[DFT (r2SCAN)] ScAg2 (space group I4/mmm), (110) surface, 10.1 Å film: work function φ = 4.1 eV
[DFT (LDA)] ZrPtSi2(100) slab (space group No. 31), 6.1 Å thick film: work function φ = 4.5 eV
[DFT (LDA)] YScN2(110) slab (space group No. 123), 11.8 Å thick film: work function φ = 3.6 eV
[DFT (PBEsol)] CrB-type nickel monoboride(001) slab, 8.9 Å thick film: work function φ = 5.3 eV
[DFT (PBEsol)] W2MoS6, bismuth incorporated on the tungsten sublattice (site 1 of 2) in a sheet, Bi doping level: 25%: work function φ = 5.6 eV
[rSCAN] GaAl2(100) slab (space group No. 12), 21.1 Å thick film: work function φ = 4.2 eV
[DFT (PBE)] MgPb(10-10) slab (space group No. 166), 9.3 Å thick film: work function φ = 3.7 eV
[HSEsol] CrPtTe2 (space group P-3m1), (11-20) surface, 8.4 Å film (remark: doubtful: this k-mesh is coarse for a metal): work function φ = 4.8 eV
[DFT (PBEsol)] PdNi(10-10) slab (space group No. 166), 5.4 Å thick film: work function φ = 4.9 eV
[DFT (PBEsol)] Sc2Pt3Si2(010) slab (space group No. 55), 8.7 Å thick film: work function φ = 3.8 eV
[DFT (PBEsol)] Ru2PtNi(110) slab (space group No. 99), 5.7 Å thick film: work function φ = 5.1 eV
[DFT (r2SCAN)] YTiGe(100) slab (space group No. 129), 8.0 Å thick film: work function φ = 3.6 eV
[PBE+D3] CuSnO2 (space group No. 99), sheet, 3-layer-thick film (remark: doubtful): work function φ = 5.3 eV
[DFT (PBEsol)] TaCu(11-20) slab (space group No. 166), 9.7 Å thick film: work function φ = 3.9 eV
[DFT (PBE)] PtCdPb(110) slab (space group No. 216), 11.5 Å thick film: work function φ = 4.2 eV
[DFT (LDA)] MoP (space group P-6m2), (11-20) surface, 6.4 Å film: work function φ = 4.8 eV
[DFT (PBE)] nickeline (nickel monoarsenide), (11-20) surface plane, 5.5 Å thick film: work function φ = 4.8 eV
[DFT (r2SCAN)] B20 NiSi (space group P213), (001) surface, 11.2 Å film: work function φ = 4.8 eV [measured: NiSi (Pnma): work function 4.82 eV]
[hybrid DFT (HSE06)] trititanium pentaoxide (Ti3O5), (001) film, approximately 10 Å thick, with W on the outermost Ti sites (remark: doubtful: this k-mesh is coarse for a metal): work function φ = 4.5 eV
[DFT (r2SCAN)] HfTaSe4, Cl substituting for Se (next to 1 Hf and 2 Ta) in a sheet, under -3% of biaxial strain in its plane, 4.17% Cl: work function φ = 5.1 eV
[DFT (r2SCAN)] HfTiSi2 (space group P21/m), (010) surface, 3.7 Å film: work function φ = 4.2 eV
[DFT (PBE)] WMo(010) slab (space group No. 65), 13.5 Å thick film: work function φ = 4.6 eV
[DFT (PBEsol)] Y2Re2AlSb(010) slab (space group No. 38), 4.2 Å thick film: work function φ = 3.7 eV
[DFT (r2SCAN)] Ba2IrO4(001) slab (space group No. 139), 6.5 Å thick film: work function φ = 2.0 eV